Formula & Space group & Method & Remark & Formation energy [eV/atom] \\
\hline
La$_6$GeBi$_2$ & Amm2 & hybrid DFT (HSE06) & doubtful: it includes the strain energy of another functional's geometry & -0.83 \\
Sr$_3$ZnSb$_2$O$_9$ & P-3m1 & hybrid DFT (HSE06) & - & -2.17 \\